DFT results

Formula  Symmetry  Theory  Formation energy from the elements [eV atom⁻¹]
Rb2Ag2BaCl6 (rubidium silver barium chloride)  No. 12  r²SCAN+rVV10  -1.81
ZnV2O4 (zinc vanadium oxide)  No. 1  r²SCAN+U  -2.29
Li2ZrGeS4  No. 10  DFT (r2SCAN)  -1.31
Sc-Mn compound Sc2Mn  No. 139  DFT (r2SCAN)  -0.02
K3Cr2VTe6 (potassium chromium vanadium telluride)  No. 12  r²SCAN+rVV10  -0.81
Ti-Zn-Sn compound Ti2ZnSn  No. 139  DFT (r2SCAN)  -0.33
CaZrSe3 (calcium zirconium selenide)  No. 194  r²SCAN+rVV10  -1.51
Ti2Ir5Ge  Pbam  DFT (r2SCAN)  -0.79
orthorhombic CuGeO3  -  r²SCAN+rVV10  -1.40
AgMg2F5 (silver magnesium fluoride)  No. 63  DFT (r2SCAN)  -3.12
Ca3SbP  No. 51  r²SCAN+rVV10  -1.23
BaTm2Te4  Pnma  r²SCAN+rVV10  -1.81
Mg-In compound Mg5In4  No. 139  DFT (r2SCAN)  -0.09
Mg2CoRhAs2  Ibam  DFT (r2SCAN)  -0.51
Ca4Mn3AlO10 (calcium manganese aluminum oxide)  No. 6  r²SCAN+U  -2.77
Hf-Pd-Bi compound Hf6PdBi2  No. 189  DFT (r2SCAN)  -0.32
Hf2Ta3Ge4 (hafnium tantalum germanide)  No. 14  DFT (r2SCAN)  -0.59
Y8PtP3Te4  No. 166  r²SCAN+rVV10  -1.69
Hf2ZrNi2Rh2As4  No. 6  DFT (r2SCAN)  -0.86
Eu-Ag-Zn compound EuAg2Zn3  No. 191  DFT (r2SCAN)  -0.24
HfZn2In  P4/mmm  DFT (r2SCAN)  -0.25
Ca-Ir-Ga-Al compound CaIrGa2Al2  No. 51  DFT (r2SCAN)  -0.63
CrAmO6 (chromium americium oxide)  No. 5  r²SCAN+rVV10  -1.96
Rb3Cu5O4 (rubidium copper oxide)  No. 14  DFT (r2SCAN)  -0.94
Ca-Mg-Bi compound CaMg2Bi2  No. 164  r²SCAN+rVV10  -0.70
KTl2BiCl6 (potassium thallium bismuth chloride)  No. 146  r²SCAN+rVV10  -1.44
C17H14O8  No. 2  r²SCAN+rVV10  -0.36
C14H18Br4GeN2  No. 64  r²SCAN+rVV10  -0.17
NaAl(CN2)2  No. 60  DFT (r2SCAN)  -0.62
Mn4CrO8 (manganese chromium oxide)  No. 12  r²SCAN+U  -1.98
Ba4Cu  Pm-3m  DFT (r2SCAN)  0.04
ScRh3In2  Cmmm  DFT (r2SCAN)  -0.78